Computed values

SiO2(101) (α-cristobalite, single SiOH: 4.9 nm⁻²), surface O atom (bonded to H and Si, and to In of the adsorbate; donating an H bond to O; 0.1 Å below the adsorbate-free surface's top heavy atom) beside intact adsorbed InI3, at a coverage of 0.61/nm²
functional: r2SCAN ΔSCF on r2SCAN+rVV10 geometries
remark: its lab check passed, but had no case like this
core-level O 1s binding energy (from the vacuum level of the adsorbate-free surface, calibrated to one measured line): 539.08 eV
core-level O 1s binding-energy shift (relative to the substrate's own line): 1.11 eV
initial-state part of the O 1s shift (relative to the substrate's own line): 1.24 eV
final-state (screening) part of the O 1s shift (relative to the substrate's own line): -0.13 eV

amorphous HfO2 with a surface OH density of 6.7 nm⁻², surface O atom (bonded to 2 Hf, and to Al of the adsorbate; 1.4 Å below the adsorbate-free surface's top heavy atom) beside the adsorbed product of the step O-AlMe2* + H2O → O-AlMe(OH)* + CH4 (earlier: AlMe3 monomer binds at O-H and loses Me as CH4), at a coverage of 0.84/nm²
functional: r2SCAN ΔSCF on r2SCAN+rVV10 geometries
remark: its lab check passed, but had no case like this; one small patch, and a learned potential made the glass; the product may have lower forms
core-level O 1s binding energy (from the vacuum level of the adsorbate-free surface, calibrated to one measured line): 535.10 eV
core-level O 1s binding-energy shift (relative to the substrate's own line): 0.75 eV
initial-state part of the O 1s shift (relative to the substrate's own line): 0.27 eV
final-state (screening) part of the O 1s shift (relative to the substrate's own line): 0.48 eV